Computed values

| Compound | System | Theory | Shortest H···N hydrogen-bond distance (surface O-H donor) [Å] | Largest C-N bond length change, adsorbed minus free molecule [Å] |
|---|---|---|---|---|
| tBuNH2 adsorbed on α-quartz SiO2(0001) with 9.7 geminal silanols per nm² | coverage 0.70 per nm², intact | r2SCAN+rVV10 | 1.44 | 0.015 |